DFT results

formula  case  method  remark  initial-state ΔBE(O 1s) vs. the O mean in the defect-free film [eV]  initial-state chemical shift of the O 1s XPS binding energy from the same atom's defect-free value [eV]
reduced-density amorphous InGaZnO<sub>4</sub> (ρ = 5.24 g cm⁻³)  O atom (bonded to 2 In, 1 Ga and 1 Zn; 3.70 Å from the defect) at an O vacancy (charge 0; the missing O was bonded to 2 In and 1 Ga; nearest metals In at 2.4 Å, In at 2.5 Å, Ga at 3.1 Å, Ga at 3.4 Å and In at 3.5 Å)  r2SCAN  not checked against measurements; a learned potential made the glass; with the core hole its sign may differ  0.53  0.01